Computed values

Formula	Functional	Remark	Energy barrier for passing through the monolayer from the landing site [eV]
one Hf atom on free-standing pristine monolayer GaSe	rev-vdW-DF2 on r2SCAN+rVV10 geometries	not checked against measurements; a trap on the path costs more to leave; the highest hop lies on one face, not in the crossing; assumes that the spin changes freely	0.08
one Ni atom adsorbed on 6% biaxially tensile-strained free-standing monolayer h-BN with a single B vacancy	HSE06+rVV10 on r2SCAN+rVV10 geometries	not checked against measurements; the top is a crossing of two electronic states; leaving the opening costs more; this method shows no barrier at that structure	-0.04